formula & space group & system & method & remark & result \\
\hline
ZrTi3Au4In8 & I4/mmm, tetragonal & - & r²SCAN & - & DOS near EF (about ±0.4 eV) 0.494 states/eV per atom; formation energy referenced to the P4/mmm phases of TiAuIn2 and ZrAuIn2 4.087 meV atom⁻¹ \\
In2Si2O7 & C2/m & - & B3LYP & - & computed Eg 5.03 eV \\
YSc5C2 & C2/m, monoclinic & - & LDA & doubtful: it includes the strain energy of another functional's geometry & heat of formation -0.27 eV per atom \\
Ba2Sr3Ca & Amm2, orthorhombic & - & HSE06 & - & aggregate shear-wave velocity VS 1.385 km/s; elastic Debye temperature θD 118.3 K \\
Zr3ZnN & Cmcm, orthorhombic & - & r²SCAN & - & unit cell dimension a 3.353 Å; length of lattice vector b 11.48 Å; lattice constant c 8.887 Å \\
Co4Pt5Cu & P4/mmm & - & HSE06 & doubtful: it includes the strain energy of another functional's geometry & heat of formation -0.41 eV per atom \\
HfW2TiO8 & Immm & (001) surface, 10.3 Å film & BLYP & - & DOS near EF (about ±0.2 eV) 0.509 states/eV per atom \\
Mg2IrAl3 & R-3m, rhombohedral & neutral Mg_Al defect, 24-site supercell & r²SCAN & - & mean outward NN displacement Δr around the defect 0.034 Å; largest displacement magnitude among host-lattice atoms 0.091 Å \\
Co5Te6 & R-3, rhombohedral & - & PET-OMat-S (machine-learned potential) & - & G_Hill 43.24 GPa; Young's modulus (Voigt–Reuss–Hill average) 111.2 GPa; c11 146.8 GPa; c12 58.03 GPa; c13 60.09 GPa; c33 128.5 GPa \\
LaAl2C2 & P-3m1, trigonal & neutral V_La defect, 30-site supercell & r²SCAN & - & mean outward NN displacement Δr around the defect -0.023 Å; largest displacement magnitude among host-lattice atoms 0.095 Å \\
Sc2Ru6B & Fm-3m, cubic & - & r²SCAN & - & DOS near EF (about ±0.4 eV) 1.197 states/eV per atom \\
Hf5Se7Te3 & P3m1, trigonal & Nb_Hf defect (site 5 of 5), substitution level 1/15 & PBEsol+DMFT & - & maximum long-time d-shell magnetic moment in the paramagnetic phase 0.682 μ_B; largest instantaneous d-shell magnetic moment 1.848 μ_B \\
In3Ga2Sn2 (100) surface & C2/m, monoclinic & thickness t = 10.2 Å & r2SCAN+SOC & - & DOS near EF (about ±0.2 eV) 0.509 states/eV per atom \\
Sr8S2Te5Se & Immm, orthorhombic & - & MACE-MPA-0+D3(BJ) (machine-learned potential) & - & bulk modulus K 40 GPa \\
MgV2Ga4 & I4/mmm, tetragonal & neutral Vac_Ga defect, 28-site supercell, all Δμ = 0 relative to the elemental phases & HSE06 & doubtful: it includes the strain energy of another functional's geometry & formation enthalpy 1.11 eV \\
Gadox (Gd2O2S) & - & (11-20) facet, thickness t = 5.7 Å & PBEsol & - & highest spin moment of any atom 6.852 μ_B \\
K4W2OCl10 & Fmmm, orthorhombic & - & r²SCAN & - & unit cell dimension a 9.960 Å; length of lattice vector b 9.962 Å; lattice constant c 17.82 Å \\
ZrFeNiSi2 & I-4m2, tetragonal & - & rev-vdW-DF2 & - & DOS near EF (about ±0.4 eV) 0.618 states/eV per atom \\
Mg2Cd4S3Se3 & P3m1, trigonal & neutral O_i defect, 36-site supercell & HSE06 & - & largest displacement magnitude among host-lattice atoms 0.828 Å \\
CaAg2Se2 (11-20) surface & P-3m1, trigonal & thickness t = 4.3 Å & HSE06 & - & ionization energy 5.38 eV \\
YTaN2O (010) surface & Pmc21, orthorhombic & thickness t = 18.4 Å & LDA & - & electron affinity (EA) 3.21 eV \\
FeCo8Ni3 (10-10) surface & P-31m, trigonal & thickness t = 3.7 Å & HSE06 & doubtful: the run may have ended in a false, metastable or unconverged electronic or spin state & DOS near EF (about ±0.2 eV) 0.214 states/eV per atom; spin polarisation of the electronic states near the Fermi level -3.59 % \\
Ti3Ir2NiGa3 (10-10) surface & P-62m, hexagonal & thickness t = 18.4 Å & r²SCAN & - & WF 4.32 eV \\
ZnIn2 & Fm-3m, cubic & Cd_In defect, substitution level 1/16 & PBEsol & doubtful & DOS near EF (about ±0.4 eV) 0.343 states/eV per atom \\
W6Ni7 (10-11) surface & R-3m, rhombohedral & thickness t = 4.0 Å & r2SCAN+rVV10 & - & DOS near EF (about ±0.2 eV) 1.082 states/eV per atom \\
SrInAlS4 & P4/nbm & - & PET-OMat-S (machine-learned potential) & - & heat of formation -1.27 eV per atom \\
SrAu2AgZn2 & P-3m1 & (10-10) surface, 15.4 Å film & optB88-vdW & - & DOS near EF (about ±0.2 eV) 0.367 states/eV per atom \\
SrMgAuAg & R3m, rhombohedral & La_Sr defect, substitution level 1/13 & HSE06 & - & energy of substitution -0.11 eV \\
BaPdS2 & - & (110) film, about 11 Å thick, with Sr for the outermost Ba & TASK & - & ionization energy 3.63 eV \\
AgCu3Al6 & P3m1, trigonal & Pb_Al defect (site 2 of 6), substitution level 1/18 & TM & - & DOS near EF (about ±0.4 eV) 0.307 states/eV per atom \\
In5GeSe3S & Cm, monoclinic & - & PBEsol & - & computed Eg 0.00 eV \\
Pt7Cu5 & Pmm2, orthorhombic & neutral H_i defect, 36-site supercell & r²SCAN & - & largest displacement magnitude among host-lattice atoms 0.061 Å \\